Calculated properties

Crystal  Space group  Theory  Bulk modulus B [GPa]
Ru-Ga compound Ru8Ga  I4/mmm, #139  PET-OMat-S (machine-learned potential)  254